Relaxed structures from a DFT study of C on Si's site near the interface of nitrided SiO2 on the polar faces of 4H-SiC

They can include metastable forms and reference structures, such as a clean host or a free molecule. Learned potentials proposed many of the starting structures, and made any amorphous part.

A periodic cell (C84H3N13O62Si121, charge +1, net moment 1 μB), relaxed in r2SCAN:
283
Lattice="11.0972 0 0 -0.4268 11.089 0 -0.4669 -0.38 26.8402" pbc="T T T"
C 7.99 0.699 0.552
C 0.239 7.916 0.649
C 2.038 2.045 0.723
C 3.319 7.285 0.704
C 10.128 2.894 0.843
C 6.359 6.512 0.76
N 5.017 1.376 0.935
C 1.23 5.03 0.876
N 8.392 8.791 0.926
N 10.548 10.959 0.928
N 7.103 3.604 0.98
N 4.206 4.278 0.98
N 9.26 5.81 1.024
N 5.472 9.581 0.952
N 2.478 10.246 0.96
Si 9.705 1.079 1.343
Si 5.066 7.855 1.303
Si 2.023 8.54 1.327
Si 10.082 9.261 1.275
Si 7.168 10.044 1.291
Si 1.594 0.317 1.366
Si 6.684 1.905 1.351
Si 3.763 2.585 1.364
Si 0.769 3.302 1.44
Si 8.783 4.121 1.438
Si 5.851 4.776 1.437
Si 2.959 5.507 1.431
Si 8.062 7.067 1.411
Si 4.166 10.762 1.379
Si -0.139 6.228 1.46
C 10.317 9.06 3.119
C 5.048 7.8 3.219
C 2.034 8.479 3.226
C 1.584 0.366 3.256
C 9.585 0.936 3.326
C 6.7 1.871 3.25
C 3.712 2.59 3.263
C 0.723 3.281 3.307
C 8.838 4.068 3.306
C 5.862 4.833 3.306
C 2.896 5.556 3.3
C -0.096 6.25 3.314
C 7.996 7.057 3.285
C 7.331 10.142 3.307
C 4.168 10.733 3.264
Si 6.269 0.188 3.92
Si 3.293 0.876 3.907
Si 0.278 1.545 3.929
Si 8.364 2.365 3.928
Si 5.413 3.107 3.909
Si 2.446 3.815 3.922
Si 10.553 4.536 3.931
Si 7.556 5.326 3.934
Si 4.6 6.072 3.917
Si 1.606 6.776 3.911
Si 9.707 7.498 3.902
Si 6.763 8.325 3.909
Si 3.739 9.006 3.877
Si 0.767 9.73 3.874
C 8.525 10.796 3.996
C 8.756 10.567 5.519
C 6.253 0.161 5.795
C 3.283 0.883 5.793
C 0.3 1.614 5.797
C 8.394 2.379 5.796
C 5.425 3.106 5.794
C 2.443 3.841 5.801
C 10.544 4.577 5.806
C 7.553 5.337 5.808
C 4.579 6.072 5.799
C 1.586 6.798 5.797
C 9.679 7.548 5.777
C 6.694 8.287 5.791
C 3.708 9.013 5.778
C 0.723 9.751 5.758
Si 10.099 9.283 6.326
Si 1.58 0.378 6.412
Si 9.683 1.143 6.372
Si 6.693 1.879 6.44
Si 3.721 2.611 6.423
Si 0.736 3.349 6.419
Si 8.829 4.107 6.421
Si 5.847 4.835 6.434
Si 2.873 5.57 6.421
Si -0.128 6.315 6.412
Si 7.977 7.056 6.431
Si 4.986 7.788 6.43
Si 2.002 8.518 6.425
Si 7.102 10.011 6.385
Si 4.124 10.739 6.427
C 9.675 1.106 8.248
C 10.09 9.294 8.241
C 1.579 0.375 8.281
C 6.697 1.877 8.315
C 3.726 2.615 8.295
C 0.73 3.348 8.291
C 8.821 4.102 8.284
C 5.842 4.833 8.315
C 2.872 5.573 8.295
C -0.141 6.323 8.282
C 7.977 7.055 8.312
C 4.986 7.789 8.312
C 1.997 8.525 8.315
C 7.13 10.014 8.275
C 4.132 10.739 8.314
Si -0.126 -0.092 8.923
Si 7.978 0.642 8.934
Si 2.029 2.091 8.896
Si 10.087 2.848 8.864
Si 7.124 3.607 8.948
Si 1.158 5.11 8.896
Si 9.263 5.817 8.941
Si 0.276 8.043 8.928
Si 8.404 8.787 8.928
Si 5.415 9.507 8.943
Si 4.988 1.379 8.951
Si 4.138 4.339 8.958
Si 6.266 6.558 8.952
Si 3.279 7.29 8.962
Si 2.423 10.246 8.962
C 10.079 2.842 10.711
C -0.117 -0.087 10.828
C 7.982 0.644 10.826
C 4.986 1.379 10.839
C 2.038 2.08 10.752
C 7.132 3.61 10.836
C 1.158 5.12 10.753
C 9.266 5.812 10.836
C 6.269 6.556 10.842
C 0.267 8.037 10.841
C 8.41 8.793 10.821
C 5.412 9.497 10.841
C 4.14 4.34 10.861
C 3.272 7.283 10.863
C 2.418 10.242 10.866
Si 0.725 3.346 11.158
Si 9.703 1.153 11.44
Si 8.86 4.074 11.446
Si 7.985 7.061 11.441
Si 1.582 0.406 11.507
Si 6.694 1.884 11.45
Si 3.698 2.612 11.473
Si 5.859 4.834 11.49
Si 2.838 5.553 11.499
Si -0.128 6.292 11.491
Si 4.98 7.764 11.499
Si 1.975 8.509 11.488
Si 10.11 9.294 11.476
Si 7.115 10.011 11.457
Si 4.136 10.738 11.469
C 0.727 3.341 12.881
C 9.72 1.181 13.336
C 6.68 1.894 13.316
C 7.993 7.071 13.303
C 7.106 10.019 13.342
C 3.683 2.622 13.378
C 8.896 4.06 13.362
C 5.899 4.843 13.4
C 2.82 5.515 13.433
C -0.133 6.267 13.443
C 4.962 7.734 13.418
C 1.96 8.497 13.37
C 10.107 9.324 13.384
C 4.133 10.723 13.355
C 1.586 0.427 13.494
Si 0.353 1.85 13.906
Si 8.402 2.368 13.936
Si 2.207 3.747 13.899
Si -0.379 4.396 13.909
Si 7.658 5.343 13.932
Si 3.677 8.995 13.933
Si 6.251 0.169 13.954
Si 3.329 0.898 14.015
Si 5.418 3.137 14.001
Si 9.671 7.596 13.964
Si 6.694 8.275 13.978
Si 8.8 10.563 13.95
Si 4.546 5.973 14.067
Si 1.562 6.746 14.089
Si 0.712 9.755 14.077
C 0.73 3.311 15.202
O 7.95 5.468 15.544
H 6.706 8.27 15.458
O 3.635 0.975 15.638
O 8.387 2.196 15.575
O 3.481 8.957 15.555
O 8.553 10.744 15.585
N 6.299 0.415 15.697
O 4.547 5.686 15.707
N 9.5 7.791 15.675
N 5.372 3.11 15.76
N 0.731 9.442 15.823
N 1.633 6.811 15.865
Si 7.922 0.757 16.206
Si 5.055 1.47 16.305
H 0.714 3.284 16.291
Si 2.131 8.454 16.304
Si 8.989 6.332 16.439
Si 5.013 4.501 16.745
O 10.362 5.456 16.694
Si -0.625 8.789 16.708
Si 0.614 6.267 17.18
O 6.135 5.173 17.716
O 0.031 7.694 17.728
O 7.917 0.86 17.785
O 3.923 3.935 17.849
O 8.235 6.775 17.767
O 2.593 8.44 17.829
O 9.758 9.701 17.838
O 4.908 1.519 17.921
Si 6.887 6.342 18.536
O 1.167 5.66 18.601
O 5.969 7.667 18.706
O 0.297 0.648 18.842
Si 4.005 2.593 18.77
O 2.525 1.994 18.996
Si 10.019 10.472 19.232
Si 7.629 0.378 19.293
O 6.041 10.33 19.348
Si 2.478 8.854 19.373
O 2.092 10.423 19.404
Si 1.734 0.74 19.593
O 9.016 -0.235 19.811
Si 5.546 8.825 19.759
O 7.45 5.79 19.94
Si 0.696 6.368 20.025
O 3.956 8.763 20.007
O 10.156 6.205 20.125
O 1.44 7.83 20.099
O 7.417 1.729 20.153
O 4.646 2.806 20.231
O -0.37 9.798 20.568
Si 8.819 5.508 20.757
O 8.945 3.881 20.885
O 1.42 0.856 21.194
O 6.232 8.425 21.162
Si 7.936 2.696 21.356
O 1.217 5.633 21.381
Si 5.15 2.598 21.748
Si 0.218 10.656 21.838
O 6.567 3.366 21.93
O 5.451 1.05 22.155
O 8.582 6.133 22.222
O 7.603 10.401 22.175
O 8.667 1.815 22.511
Si 6.612 9.182 22.52
O 10.537 0.013 22.797
O 4.01 3.089 22.772
O 1.273 9.884 22.805
Si 8.982 0.305 23.006
Si 1.306 5.746 22.984
O 5.318 9.79 23.271
Si 5.285 0.22 23.533
O 1.855 4.344 23.541
Si 7.741 6.592 23.498
O 2.335 6.9 23.458
O 7.341 8.143 23.479
O 6.413 5.68 23.676
O -0.098 6.053 23.717
O 3.725 0.209 23.878
Si 3.205 3.639 24.043
Si 2.046 10.336 24.16
O 8.63 -0.004 24.581
O 4.598 7.3 24.683
O 6.138 0.853 24.786
O 4.212 4.66 24.797
Si 5.307 5.845 24.828
O 8.652 6.501 24.817
Si 3.001 7.504 24.787
O 2.582 9.039 24.945
O 1.519 0.106 25.142
O 2.657 2.52 25.084
Si 10.14 6.002 25.081
O -0.052 2.125 25.233
O 8.268 2.352 25.372
Si 7.602 0.849 25.505
O 9.987 4.433 25.506
Si 1.436 1.63 25.682
Si 9.737 2.871 25.844
O 2.565 6.683 26.133
O -0.243 7.096 26.095
O 6.141 5.863 26.212
H 0.81 4.643 26.626

A periodic cell (C84H3N13O62Si121, charge +1, net moment 1 μB), relaxed in r2SCAN:
283
Lattice="11.0972 0 0 -0.4268 11.089 0 -0.4669 -0.38 26.8402" pbc="T T T"
C 7.991 0.701 0.513
C 2.031 2.061 0.706
C 6.344 6.507 0.746
C 3.288 7.295 0.696
C 0.212 7.945 0.696
C 10.129 2.917 0.802
N 5.011 1.379 0.918
C 1.21 5.056 0.872
N 8.382 8.773 0.854
N 5.445 9.572 0.895
N 2.473 10.252 0.944
N 10.56 10.964 0.866
N 7.094 3.603 0.965
N 4.191 4.287 0.97
N 9.251 5.807 1.01
Si 7.136 10.014 1.188
Si 1.603 0.329 1.344
Si 9.73 1.107 1.256
Si 6.681 1.903 1.338
Si 5.039 7.848 1.28
Si 1.998 8.558 1.333
Si 10.032 9.305 1.252
Si 3.759 2.592 1.355
Si 0.764 3.323 1.424
Si 8.775 4.117 1.429
Si 5.84 4.773 1.43
Si 2.943 5.517 1.426
Si 8.049 7.053 1.391
Si 4.159 10.767 1.366
Si -0.162 6.246 1.472
C 1.598 0.382 3.236
C 9.634 0.901 3.226
C 6.708 1.857 3.23
C 5.011 7.8 3.195
C 1.942 8.52 3.226
C 7.361 10.085 3.209
C 4.193 10.727 3.247
C 3.714 2.592 3.252
C 0.715 3.311 3.289
C 8.839 4.037 3.293
C 5.854 4.826 3.296
C 2.874 5.572 3.293
C -0.145 6.329 3.318
C 7.976 7.036 3.266
C 9.94 9.42 3.258
C 8.833 10.491 3.424
Si 6.344 0.149 3.879
Si 3.314 0.87 3.892
Si 0.289 1.551 3.885
Si 8.4 2.287 3.888
Si 5.423 3.091 3.898
Si 2.444 3.821 3.912
Si 10.535 4.566 3.923
Si 7.557 5.3 3.921
Si 4.588 6.069 3.906
Si 1.577 6.799 3.91
Si 9.64 7.585 3.913
Si 6.75 8.308 3.863
Si 3.703 9.017 3.864
Si 0.671 9.787 3.88
C 6.285 0.132 5.775
C 3.292 0.87 5.782
C 0.298 1.601 5.771
C 8.416 2.342 5.776
C 5.436 3.088 5.784
C 2.448 3.831 5.791
C 10.548 4.569 5.796
C 7.56 5.321 5.797
C 4.582 6.061 5.789
C 1.586 6.791 5.794
C 9.685 7.542 5.791
C 6.699 8.283 5.765
C 3.708 9.002 5.766
C 0.719 9.737 5.77
C 8.835 10.478 5.967
Si 1.582 0.369 6.403
Si 9.697 1.128 6.409
Si 6.71 1.855 6.419
Si 3.729 2.598 6.412
Si 0.737 3.335 6.404
Si 8.835 4.082 6.405
Si 5.853 4.82 6.423
Si 2.876 5.561 6.414
Si -0.127 6.303 6.41
Si 7.978 7.047 6.423
Si 4.992 7.781 6.414
Si 2.007 8.511 6.421
Si 10.131 9.242 6.437
Si 7.109 9.989 6.428
Si 4.141 10.726 6.41
C 1.585 0.364 8.278
C 9.693 1.107 8.29
C 6.708 1.859 8.304
C 3.734 2.601 8.287
C 0.737 3.334 8.282
C 8.828 4.086 8.275
C 5.849 4.819 8.307
C 2.878 5.56 8.289
C -0.133 6.307 8.284
C 7.981 7.043 8.31
C 4.993 7.776 8.304
C 2.006 8.51 8.316
C 10.125 9.253 8.327
C 7.121 9.989 8.32
C 4.141 10.725 8.305
Si -0.113 -0.107 8.947
Si 7.986 0.628 8.945
Si 4.997 1.364 8.942
Si 2.036 2.079 8.891
Si 10.097 2.844 8.876
Si 7.132 3.591 8.939
Si 1.165 5.093 8.892
Si 9.269 5.803 8.936
Si 6.271 6.544 8.947
Si 4.145 4.325 8.95
Si 3.289 7.277 8.957
Si 0.299 8.014 8.964
Si 8.412 8.768 8.952
Si 5.413 9.491 8.957
Si 2.431 10.234 8.957
C 2.045 2.067 10.75
C 10.088 2.836 10.722
C -0.107 -0.098 10.846
C 7.989 0.632 10.837
C 4.994 1.365 10.834
C 7.139 3.596 10.831
C 1.166 5.104 10.751
C 9.272 5.8 10.836
C 6.275 6.544 10.84
C 8.415 8.777 10.841
C 4.148 4.327 10.856
C 3.281 7.269 10.862
C 0.283 8.014 10.867
C 5.412 9.482 10.852
C 2.425 10.229 10.866
Si 0.735 3.334 11.161
Si 9.711 1.143 11.448
Si 8.865 4.064 11.448
Si 7.99 7.045 11.447
Si 1.592 0.394 11.512
Si 6.7 1.872 11.45
Si 3.706 2.599 11.469
Si 5.866 4.821 11.485
Si 2.846 5.539 11.496
Si -0.12 6.273 11.499
Si 4.986 7.749 11.502
Si 1.987 8.494 11.497
Si 10.12 9.278 11.488
Si 7.119 9.998 11.466
Si 4.14 10.726 11.472
C 0.735 3.328 12.885
C 9.727 1.17 13.343
C 6.685 1.884 13.316
C 7.999 7.057 13.309
C 3.69 2.61 13.376
C 8.902 4.05 13.364
C 5.905 4.832 13.397
C 2.826 5.503 13.432
C 4.969 7.723 13.42
C 1.97 8.486 13.379
C 10.114 9.312 13.394
C 7.111 10.008 13.35
C 4.138 10.713 13.36
C 1.594 0.416 13.5
C -0.127 6.252 13.45
Si 0.36 1.838 13.91
Si 8.407 2.358 13.936
Si 2.215 3.736 13.9
Si -0.373 4.382 13.914
Si 7.663 5.33 13.936
Si 3.685 8.984 13.94
Si 6.256 0.16 13.958
Si 3.336 0.888 14.018
Si 5.424 3.128 13.999
Si 9.677 7.583 13.969
Si 6.699 8.262 13.982
Si 8.805 10.553 13.957
Si 4.553 5.963 14.063
Si 1.569 6.733 14.093
Si 0.72 9.744 14.082
C 0.737 3.299 15.206
O 7.953 5.453 15.549
H 6.71 8.255 15.463
O 3.641 0.971 15.642
O 8.391 2.192 15.575
O 3.49 8.946 15.562
O 8.556 10.739 15.591
N 6.303 0.411 15.7
O 4.555 5.685 15.702
N 9.505 7.778 15.679
N 5.378 3.107 15.758
N 0.738 9.431 15.829
N 1.637 6.798 15.871
Si 7.925 0.755 16.206
Si 5.06 1.468 16.305
H 0.723 3.273 16.294
Si 2.138 8.441 16.306
Si 8.99 6.321 16.443
Si 5.014 4.5 16.74
O 10.363 5.447 16.706
Si -0.622 8.779 16.71
Si 0.615 6.258 17.187
O 6.127 5.173 17.721
O 0.034 7.688 17.733
O 7.919 0.87 17.784
O 3.912 3.938 17.832
O 8.23 6.77 17.767
O 2.599 8.423 17.832
O 9.755 9.693 17.835
O 4.91 1.524 17.922
Si 6.877 6.35 18.532
O 1.163 5.659 18.615
O 5.96 7.678 18.694
O 0.288 0.651 18.83
Si 3.997 2.6 18.758
O 2.519 1.996 18.979
Si 10.012 10.475 19.222
Si 7.625 0.388 19.288
O 6.034 10.341 19.34
Si 2.475 8.856 19.369
O 2.083 10.424 19.382
Si 1.728 0.742 19.574
Si 5.54 8.835 19.748
O 9.01 -0.229 19.805
O 7.432 5.813 19.946
Si 0.683 6.382 20.028
O 3.952 8.776 20.009
O 7.408 1.739 20.147
O 10.142 6.224 20.119
O 1.436 7.839 20.103
O 4.632 2.831 20.219
O -0.376 9.803 20.559
Si 8.807 5.526 20.752
O 8.931 3.898 20.871
O 1.419 0.86 21.178
O 6.232 8.438 21.15
Si 7.923 2.715 21.343
O 1.185 5.656 21.397
Si 5.131 2.624 21.736
Si 0.212 10.665 21.824
O 6.553 3.383 21.921
O 5.426 1.073 22.138
O 8.578 6.143 22.223
O 7.588 10.429 22.16
O 8.661 1.839 22.499
Si 6.604 9.204 22.504
O 10.53 0.032 22.777
O 3.99 3.124 22.754
O 1.261 9.894 22.796
Si 8.976 0.327 22.986
Si 1.294 5.783 22.996
O 5.306 9.809 23.252
O 2.356 6.916 23.448
Si 5.271 0.239 23.513
Si 7.724 6.615 23.485
O 7.34 8.172 23.465
O 1.825 4.371 23.552
O 6.383 5.719 23.656
O -0.09 6.135 23.751
O 3.714 0.227 23.867
Si 3.184 3.666 24.03
Si 2.033 10.354 24.149
O 8.628 0.021 24.562
O 4.587 7.325 24.737
O 6.131 0.879 24.759
O 4.189 4.689 24.784
Si 5.292 5.864 24.825
O 8.622 6.519 24.812
Si 2.987 7.526 24.793
O 2.568 9.061 24.937
O 1.505 0.128 25.125
O 2.653 2.537 25.067
Si 10.116 6.051 25.094
O -0.054 2.158 25.206
O 8.263 2.383 25.344
Si 7.594 0.88 25.474
O 9.988 4.471 25.484
Si 1.429 1.653 25.664
Si 9.734 2.908 25.81
O 2.503 6.712 26.127
O -0.323 7.168 26.129
O 6.137 5.845 26.202
H 0.784 4.685 26.621

A periodic cell (C84H3N13O62Si121, charge +2), relaxed in r2SCAN:
283
Lattice="11.0972 0 0 -0.4268 11.089 0 -0.4669 -0.38 26.8402" pbc="T T T"
C 7.99 0.707 0.513
C 2.03 2.066 0.705
C 6.344 6.511 0.742
C 3.285 7.298 0.691
C 0.214 7.946 0.689
C 10.128 2.922 0.8
N 5.01 1.385 0.918
C 1.21 5.061 0.871
N 8.381 8.781 0.865
N 5.445 9.579 0.896
N 2.473 10.259 0.946
N 10.558 10.969 0.876
N 7.093 3.607 0.966
N 4.191 4.292 0.971
N 9.25 5.812 1.013
Si 9.726 1.117 1.249
Si 10.033 9.311 1.244
Si 7.132 10.024 1.175
Si 1.606 0.336 1.341
Si 6.679 1.909 1.333
Si 3.758 2.598 1.349
Si 5.039 7.851 1.273
Si 1.999 8.564 1.329
Si 0.764 3.327 1.419
Si 8.773 4.121 1.423
Si 5.839 4.778 1.426
Si 2.943 5.521 1.422
Si 8.047 7.054 1.391
Si 4.158 10.774 1.361
Si -0.163 6.249 1.468
C 1.598 0.387 3.239
C 9.634 0.905 3.232
C 6.708 1.862 3.23
C 3.714 2.596 3.25
C 5.011 7.804 3.192
C 1.942 8.525 3.225
C 7.364 10.089 3.22
C 4.193 10.732 3.246
C 0.715 3.316 3.288
C 8.838 4.042 3.291
C 5.854 4.83 3.294
C 2.874 5.577 3.291
C -0.145 6.335 3.318
C 7.976 7.041 3.269
C 9.937 9.428 3.276
C 8.832 10.498 3.42
Si 6.342 0.155 3.874
Si 3.315 0.876 3.889
Si 0.29 1.558 3.878
Si 8.398 2.295 3.881
Si 5.422 3.096 3.894
Si 2.445 3.826 3.908
Si 10.535 4.571 3.919
Si 7.556 5.303 3.918
Si 4.588 6.073 3.902
Si 1.577 6.803 3.906
Si 9.64 7.588 3.911
Si 6.749 8.312 3.859
Si 3.703 9.021 3.86
Si 0.674 9.792 3.878
C 6.283 0.136 5.775
C 3.292 0.873 5.781
C 0.303 1.607 5.771
C 8.415 2.35 5.775
C 5.436 3.091 5.782
C 2.45 3.835 5.788
C 10.549 4.574 5.794
C 7.56 5.325 5.796
C 4.583 6.064 5.786
C 1.587 6.794 5.793
C 9.684 7.547 5.795
C 6.7 8.285 5.766
C 3.709 9.005 5.764
C 0.721 9.741 5.774
C 8.838 10.489 6.043
Si 1.586 0.373 6.402
Si 9.702 1.156 6.398
Si 6.707 1.861 6.418
Si 3.73 2.602 6.41
Si 0.742 3.345 6.399
Si 8.836 4.092 6.402
Si 5.852 4.823 6.42
Si 2.878 5.565 6.411
Si -0.123 6.305 6.409
Si 7.978 7.048 6.424
Si 4.989 7.782 6.413
Si 2.011 8.511 6.42
Si 10.146 9.235 6.442
Si 7.091 9.989 6.428
Si 4.138 10.727 6.409
C 1.586 0.364 8.279
C 9.691 1.099 8.3
C 6.709 1.859 8.302
C 3.735 2.601 8.285
C 0.741 3.335 8.279
C 8.829 4.087 8.274
C 5.85 4.819 8.304
C 2.88 5.56 8.287
C -0.131 6.305 8.284
C 7.981 7.043 8.311
C 4.993 7.775 8.302
C 2.008 8.51 8.316
C 10.125 9.251 8.34
C 7.124 9.989 8.329
C 4.141 10.725 8.303
Si 7.978 0.629 8.948
Si 4.997 1.363 8.941
Si 2.04 2.079 8.889
Si 10.105 2.858 8.866
Si 7.131 3.592 8.938
Si 4.147 4.325 8.949
Si 1.17 5.095 8.889
Si 9.27 5.805 8.937
Si 6.27 6.542 8.948
Si -0.105 -0.111 8.951
Si 3.29 7.275 8.957
Si 0.306 8.006 8.967
Si 8.411 8.762 8.958
Si 5.404 9.485 8.958
Si 2.433 10.231 8.959
C 2.048 2.063 10.75
C 10.09 2.826 10.721
C 1.166 5.1 10.749
C -0.106 -0.104 10.849
C 7.988 0.627 10.837
C 4.994 1.361 10.831
C 7.138 3.592 10.828
C 9.272 5.795 10.834
C 6.275 6.54 10.839
C 8.415 8.773 10.843
C 4.148 4.324 10.853
C 3.281 7.266 10.86
C 0.283 8.009 10.868
C 5.412 9.478 10.851
C 2.425 10.225 10.865
Si 0.744 3.331 11.149
Si 9.71 1.133 11.45
Si 8.859 4.061 11.447
Si 7.988 7.039 11.45
Si 1.595 0.388 11.516
Si 6.697 1.87 11.451
Si 3.711 2.597 11.468
Si 5.865 4.818 11.486
Si 2.849 5.537 11.495
Si -0.12 6.267 11.501
Si 4.985 7.744 11.504
Si 1.989 8.49 11.499
Si 10.121 9.27 11.492
Si 7.116 9.992 11.47
Si 4.139 10.724 11.473
C 0.721 3.316 12.88
C 9.722 1.162 13.34
C 6.682 1.879 13.314
C 7.997 7.052 13.308
C 7.108 10.002 13.35
C 3.687 2.606 13.371
C 8.899 4.043 13.359
C 5.903 4.827 13.394
C 2.823 5.498 13.427
C -0.128 6.246 13.448
C 4.968 7.718 13.419
C 1.969 8.48 13.377
C 10.113 9.306 13.393
C 4.137 10.708 13.357
C 1.593 0.409 13.497
Si 0.354 1.823 13.905
Si 8.403 2.352 13.938
Si 2.219 3.733 13.889
Si -0.382 4.382 13.911
Si 7.66 5.327 13.937
Si 3.683 8.979 13.941
Si 6.254 0.156 13.962
Si 3.335 0.883 14.02
Si 5.423 3.126 14.003
Si 9.675 7.578 13.973
Si 6.697 8.257 13.985
Si 8.802 10.544 13.96
Si 4.551 5.958 14.065
Si 1.568 6.729 14.098
Si 0.719 9.735 14.086
C 0.736 3.297 15.183
O 7.959 5.444 15.545
H 6.708 8.249 15.465
O 3.64 0.969 15.639
O 8.392 2.186 15.573
O 3.488 8.943 15.561
O 8.554 10.734 15.59
N 6.302 0.408 15.7
O 4.551 5.678 15.699
N 9.502 7.774 15.678
N 5.378 3.103 15.757
N 0.737 9.423 15.827
N 1.639 6.793 15.869
Si 7.925 0.75 16.212
Si 5.059 1.465 16.31
H 0.731 3.269 16.272
Si 2.138 8.436 16.311
Si 8.992 6.313 16.446
Si 5.013 4.498 16.745
O 10.369 5.44 16.694
Si -0.624 8.775 16.714
Si 0.618 6.251 17.19
O 6.128 5.174 17.717
O 0.033 7.681 17.729
O 7.917 0.868 17.787
O 3.91 3.933 17.829
O 8.232 6.762 17.767
O 2.6 8.415 17.834
O 9.755 9.69 17.835
O 4.909 1.523 17.923
Si 6.877 6.348 18.536
O 1.164 5.653 18.614
O 5.964 7.678 18.693
O 0.287 0.647 18.831
Si 3.994 2.597 18.762
O 2.517 1.991 18.976
Si 10.012 10.471 19.226
Si 7.623 0.385 19.294
O 6.031 10.34 19.34
Si 2.476 8.852 19.372
O 2.082 10.419 19.376
Si 1.728 0.737 19.575
Si 5.54 8.834 19.749
O 9.008 -0.237 19.806
O 7.434 5.811 19.948
Si 0.685 6.377 20.03
O 3.952 8.771 20.009
O 10.144 6.22 20.119
O 1.435 7.835 20.101
O 7.41 1.737 20.15
O 4.63 2.832 20.22
O -0.376 9.798 20.561
Si 8.809 5.524 20.754
O 8.933 3.898 20.875
O 1.424 0.854 21.178
O 6.233 8.438 21.152
Si 7.924 2.715 21.346
O 1.189 5.652 21.398
Si 5.131 2.626 21.737
Si 0.213 10.661 21.825
O 6.553 3.384 21.922
O 5.421 1.075 22.139
O 8.581 6.146 22.225
O 7.586 10.432 22.164
O 8.66 1.841 22.505
Si 6.602 9.206 22.504
O 10.532 0.032 22.777
O 3.992 3.129 22.757
O 1.259 9.89 22.802
Si 8.979 0.328 22.984
Si 1.3 5.784 22.995
O 5.303 9.809 23.254
O 2.365 6.916 23.447
Si 5.266 0.239 23.511
Si 7.725 6.62 23.484
O 7.336 8.175 23.47
O 1.826 4.375 23.562
O 6.385 5.722 23.658
O -0.083 6.143 23.752
O 3.711 0.227 23.874
Si 3.187 3.669 24.032
Si 2.032 10.353 24.151
O 8.633 0.027 24.566
O 6.128 0.881 24.76
O 4.191 4.69 24.793
Si 5.295 5.864 24.826
O 8.624 6.527 24.813
O 4.589 7.327 24.757
Si 2.989 7.529 24.792
O 2.566 9.061 24.946
O 1.503 0.127 25.133
O 2.656 2.539 25.072
Si 10.117 6.057 25.086
O -0.055 2.161 25.207
O 8.26 2.392 25.346
Si 7.593 0.888 25.463
O 9.989 4.479 25.488
Si 1.43 1.655 25.658
Si 9.733 2.915 25.802
O 2.497 6.712 26.128
O -0.323 7.175 26.129
O 6.145 5.842 26.205
H 0.782 4.689 26.62
